formula  case  functional  remark  result
first intermediate in the aqueous cleavage of the In-O bond of [In(OH)3-OSi(OH)3]⁻ (a cluster model of a silicate of In) by HF2⁻  3 further explicit waters, etchant at 1 mol/L, a path on which the metal first binds the new group; at this point: with the bond whole and a new group other than water on the metal  ωB97M-V/SMD//B3LYP-D4  continuum solvation is poor at so high a charge  Wiberg bond index (WBI) for the In-O bond to the departing group 0.38
the transition state in the aqueous cleavage of the In-O bond of In(OH)F(H2O)-OIn(OH)2(H2O) (a cluster model of In2O3) by water  3 further explicit waters, in pure water, hydrolysis; at this point: In-O breaks  ωB97M-V/SMD//B3LYP-D4  -  Wiberg bond index (WBI) for the In-O bond to the departing group 0.07
second transition state in the aqueous cleavage of the In-O bond of In(OH)2(H2O)-OSi(OH)3 (a cluster model of a silicate of In) by F⁻  3 further explicit waters, etchant at 1 mol/L, a path on which the metal first binds the new group; at this point: 2 H transfers  ωB97M-V/SMD//B3LYP-D4  -  Wiberg bond index (WBI) for the In-O bond to the departing group 0.25
aqueous In(OH)F(H2O)-OIn(OH)2(H2O)  before any attack on the bond shown by the dash  ωB97M-V/SMD//B3LYP-D4  -  Wiberg bond index (WBI) for the In-O bond to the departing group 0.41; IAO net charge q(In) of the central atom 1.70 e; partial charge on the leaving oxygen from intrinsic atomic orbital analysis -0.91 e; E_HOMO -10.816 eV; LUMO energy (may be a diffuse state) -0.201 eV
first intermediate in the aqueous cleavage of the In-O bond of In(OH)2(H2O)-OZn(OH)(H2O)2 (a cluster model of an oxide of In, Ga, Zn or Sn, such as IGZO or ITO) by F⁻  3 further explicit waters, etchant at 1 mol/L, a path on which the metal first binds the new group; at this point: with the bond whole and a new group other than water on the metal  ωB97M-V/SMD//B3LYP-D4  -  Wiberg bond index (WBI) for the In-O bond to the departing group 0.32; IAO net charge q(In) of the central atom 1.54 e; partial charge on the leaving oxygen from intrinsic atomic orbital analysis -0.99 e; WBI of the newly formed In–F bond 0.40
first activated complex formed as H₃PO₄ splits the indium–nitrogen bond of In(OH)₂(H₂O)-NHIn(OH)₂(H₂O) (a cluster mimicking InN) in aqueous solution  3 further explicit waters, etchant at 1 mol/L, a path on which the metal first binds the new group; at this point: In-O forms  ωB97M-V/SMD//B3LYP-D4  -  Wiberg bond index of the forming In–O bond 0.11